Computed values

crystal & symmetry & case & theory & result \\
\hline
La2AgAu & #38 & - & PBEsol & minimum optical phonon frequency ω_min at the Γ point (imaginary modes negative) 66.94 cm-1; electron MFP at 300 K 4.784 nm \\
AgCuIn2Se4 & #82 & P = 4 GPa & r²SCAN & minimum optical phonon frequency ω_min at the Γ point (imaginary modes negative) 27.14 cm-1 \\